SiO2 on Si(110), O atom (bonded to 1 H at 0.96 Å and 1 Si at 1.61 Å with an angle of 123°; 5.7 Å into the amorphous SiO2 from the interface) in a stack
functional: PBEsol ΔSCF on HSE06 geometries
remark: atoms' shifts narrowly missed their lab check; one small model of the interface
O 1s BE shift (reference: mean peak position inside the amorphous SiO2 film): 0.25 eV
O 1s XPS shift (initial-state part, referenced to the average peak position inside the amorphous SiO2 film): -0.27 eV
electronic relaxation contribution to the O 1s BE shift from the average over interior oxygen atoms of the amorphous SiO2: 0.52 eV

a-HfO2 with Pt(111) top and bottom electrodes, O atom (bonded to 3 Hf at 2.08 to 2.53 Å and 1 Pt at 2.12 Å; 2.2 Å into the amorphous HfO2 from the electrode's outer plane) in a stack
functional: PBEsol ΔSCF on r2SCAN geometries
remark: atoms' shifts narrowly missed their lab check; one small model of the interface; the stack has a lower, rebuilt form; the shift's zero is unsure by a few tenths of an eV
O 1s core-level shift with respect to the mean binding energy in a-HfO2 3–5.5 Å from the metal: -0.20 eV
O 1s binding energy shift due to initial-state effects, relative to the mean over O atoms in the amorphous HfO2 lying 3 to 5.5 Å from the metal: 0.62 eV
final-state contribution to the O 1s core-level shift relative to the mean line in amorphous HfO2 3 to 5.5 Å from the metal: -0.82 eV